DFT results

[DFT-r2SCAN] RbLaSi(CN2)4 in No. 82: Rb 4p PDOS per atom integrated over occupied states = 6.0, band center ε_4p − E_VBM of occupied Rb states = -9.89 eV, La 5d PDOS per atom integrated over occupied states = 1.3, band center ε_5d − E_VBM of occupied La states = -3.47 eV, La 4f PDOS per atom integrated over occupied states = 0.2, band center ε_4f − E_VBM of occupied La states = -2.25 eV
[r2SCAN + spin-orbit coupling] Na4Sr3P4 (sodium strontium phosphide) in No. 71: Eg (r2SCAN+SOC) = 0.47 eV
[r2SCAN+U] RbPb2NpCl8 (rubidium lead neptunium chloride) in No. 10: Rb 4p PDOS per atom integrated over occupied states = 6.0, band center ε_4p − E_VBM of occupied Rb states = -10.08 eV, Pb 6s PDOS per atom integrated over occupied states = 2.0, band center ε_6s − E_VBM of occupied Pb states = -7.28 eV, Pb 6p PDOS per atom integrated over occupied states = 1.2, Np 6d PDOS per atom integrated over occupied states = 1.6
[DFT-r2SCAN] La5Al4 intermetallic in No. 12: unscreened Drude plasma frequency ħω_p = 2.57 eV, minimum unscreened plasma energy over polarizations = 2.25 eV, lowest-energy plasmon = 11.81 eV, −ε1/ε2 at 633 nm = 0.20, percentage of solar radiation absorbed by an opaque slab = 38 %, VLT (10 nm film) = 21 %
[DFT-r2SCAN] TiPd2Au6 intermetallic in No. 12: DOS at EF with SOC = 0.44 per eV per atom
[DFT-r2SCAN] Ti4VIr3 intermetallic in No. 47: average QTAIM charge of Ti = 1.34 e, average QTAIM charge of V = -0.03 e, average QTAIM charge of Ir = -1.77 e
[DFT-r2SCAN] Nb4Co2C (niobium cobalt carbide) in No. 227: avg. Bader vol. (Nb) = 14.6 Å³, avg. Bader vol. (Co) = 14.9 Å³, avg. Bader vol. (C) = 11.3 Å³
[r2SCAN+U] Na5LiNi2(CO3)2(PO4)2 in Pm: magnetization M = 0.00 μ_B/atom
[r2SCAN+U] Sr4LaTi5O15 (strontium lanthanum titanium oxide) in No. 12: distance between the nearest titanium and oxygen atoms = 1.95 Å, distance between the nearest lanthanum and oxygen atoms = 2.71 Å, distance between the nearest strontium and oxygen atoms = 2.74 Å
[DFT-r2SCAN] LaRh2Ga3 intermetallic in No. 191 (remark: metallic, and in good metals electrons carry most of the heat): bulk modulus divided by modulus of rigidity = 4.26, longitudinal wave velocity = 4.40 km s⁻¹, sound velocity vT (shear mode) = 1.86 km s⁻¹, Debye sound velocity vD = 2.10 km s⁻¹, ΘD = 239 K, κ_min = 0.66 W/(m K)
[DFT-r2SCAN] SrPuF5 (strontium plutonium fluoride) in No. 15: size of the spin moment per plutonium atom with spin-orbit interaction included = 4.28 μ_B
[r2SCAN+U] TlLa2NiO6 (thallium lanthanum nickel oxide) in No. 14: average QTAIM charge of Tl = 1.54 e, average QTAIM charge of La = 2.16 e, average QTAIM charge of Ni = 1.45 e, average QTAIM charge of O = -1.22 e
[r2SCAN+rVV10 shifted to the HSE06 gap] C10H5F5Fe in No. 11: direct absorption edge (α = 1 μm⁻¹) = 5.87 eV, calculated absorption edge offset above Eg = 0.97 eV, direct absorption edge (α = 10 μm⁻¹) = 6.04 eV, direct absorption coefficient at 589 nm = 0.00 per μm, ideal PCE at 0.5 μm absorber thickness (direct transitions only) = 0.0 %
[DFT-r2SCAN] YRuPtGe2 (yttrium ruthenium platinum germanide) in No. 119: Ge 4s PDOS per atom integrated over occupied states = 1.3, EF-referenced center of mass of the occupied Ge 4s partial DOS = -9.92 eV, Ge 4p PDOS per atom integrated over occupied states = 2.9, EF-referenced center of mass of the occupied Ge 4p partial DOS = -4.29 eV
[DFT-r2SCAN] Sr2Ag2Al intermetallic in No. 12: absorption cross section per particle volume (C_abs/V) for a small sphere immersed in water, 400 to 700 nm = 32 μm²/μm³, absorption cross section per particle volume (C_abs/V) for a small sphere immersed in water, 700 to 1350 nm = 5.6 μm²/μm³
[DFT-r2SCAN] Ca2Pt2Sb (calcium platinum antimonide) in No. 15: avg. Bader vol. (Ca) = 13.7 Å³, avg. Bader vol. (Pt) = 27.8 Å³, avg. Bader vol. (Sb) = 28.6 Å³
[r2SCAN+rVV10] AgIn3Sn2Se8 in R3m: 4d-projected local density of states at the Fermi level per eV per silver atom = 0.020, 5s-projected local density of states at the Fermi level per eV per indium atom = 0.021, 5p-projected local density of states at the Fermi level per eV per indium atom = 0.014, 5s-projected local density of states at the Fermi level per eV per tin atom = 0.32, 5p-projected local density of states at the Fermi level per eV per tin atom = 0.10, 4p-projected local density of states at the Fermi level per eV per selenium atom = 0.17
[r2SCAN+rVV10] Cs2Sn2Te2Se in No. 12: electron effective mass m* = 1.80 m_e
[r2SCAN+U+rVV10] FeTeCl7 in No. 1: average QTAIM charge of Fe = 1.61 e, average QTAIM charge of Te = 1.88 e, average QTAIM charge of Cl = -0.50 e
[DFT-r2SCAN] RhPd2Bi4 intermetallic in No. 12 (remark: metallic, and in good metals electrons carry most of the heat): bulk modulus divided by modulus of rigidity = 2.82, longitudinal wave velocity = 3.28 km s⁻¹, sound velocity vT (shear mode) = 1.61 km s⁻¹, Debye sound velocity vD = 1.81 km s⁻¹, ΘD = 186 K, κ_min = 0.43 W/(m K)
[DFT-r2SCAN] SrZrPd2Sb2 (strontium zirconium palladium antimonide) in No. 164 (remark: elastically unstable): elastic modulus c11 = 136 GPa, elastic modulus c12 = 73.5 GPa, elastic modulus c13 = 41.8 GPa, elastic modulus c33 = 84.3 GPa, elastic modulus c44 = 21.3 GPa, elastic modulus c14 = 26.4 GPa
[r2SCAN+rVV10] Sr5As3H in P63/mcm: As 4s PDOS per atom integrated over occupied states = 1.8, band center ε_4s − E_VBM of occupied As states = -9.94 eV, As 4p PDOS per atom integrated over occupied states = 4.9, band center ε_4p − E_VBM of occupied As states = -1.88 eV, H 1s PDOS per atom integrated over occupied states = 1.6, band center ε_1s − E_VBM of occupied H states = -3.97 eV
[DFT-r2SCAN] Ac5O4(TeO3)2I3 in No. 12: average QTAIM charge of Ac = 2.27 e, average QTAIM charge of Te = 2.27 e, average QTAIM charge of I = -0.71 e, average QTAIM charge of O = -1.38 e
[r2SCAN+U+rVV10 shifted to the HSE06 gap] Cs2TlMoCl6 (cesium thallium molybdenum chloride) in No. 225: direct absorption edge (α = 10 μm⁻¹) = 3.81 eV, direct absorption coefficient at 589 nm = 0.00 per μm, ideal PCE at 0.5 μm absorber thickness (direct transitions only) = 0.5 %
[r2SCAN + spin-orbit coupling] RbGeH2 in No. 5: VB spin splitting = 0.00 meV, linear-in-k valence-band spin-splitting parameter = 0.08 eV Å, magnitude of the conduction-band spin splitting = 12 meV
[DFT-r2SCAN] Ti5SnSb2 (titanium tin antimonide) in No. 140: d ln M/d ln V = 3.27, bulk modulus B = 121 GPa
[r2SCAN+rVV10] Ni2CoTe3 (nickel cobalt telluride) in No. 11: 3d-projected local density of states at the Fermi level per eV per nickel atom = 0.52, 3d-projected local density of states at the Fermi level per eV per cobalt atom = 0.50, 5s-projected local density of states at the Fermi level per eV per tellurium atom = 0.010, 5p-projected local density of states at the Fermi level per eV per tellurium atom = 0.42
[DFT-r2SCAN] Sr2Co2As2N in C2/m: ΔHf = -0.76 eV atom⁻¹
[DFT-r2SCAN] RbClF4 in No. 15: energy separation between the two highest valence bands = 0.00 eV
[DFT-r2SCAN] Zr2CBi in No. 166: avg. Bader vol. (Zr) = 14.5 Å³, avg. Bader vol. (C) = 15.7 Å³, avg. Bader vol. (Bi) = 31.4 Å³
[r2SCAN+U] MnGa4O8 (manganese gallium oxide) in No. 12: on-site magnetic moment m_Mn = 2.61 μ_B
[DFT-r2SCAN] KNbO3 (potassium niobium oxide) in No. 38: avg. Bader vol. (K) = 15.8 Å³, avg. Bader vol. (Nb) = 9.2 Å³, avg. Bader vol. (O) = 13.4 Å³